We ran HSE12s on As4 Be1 Cd1 Si2 [I4̄, #82] and found that its calculated bandgap is 1.81 eV.